DFT results

When the point defect Ga_N in GaN (charge +3, spin 1/2, about Cs symmetry, nucleus: Ga with 2 N at 2.13 Å and 3 Ga at 2.38 to 2.39 Å, part of the defect and with the most spin) is calculated with DD-PBE0 on HSE06 geometries (remark: this charge is never the stable one; the sign means little, as η is near 1), the quadrupole coupling eQVzz/h of ⁶⁹Ga is 31.8 MHz.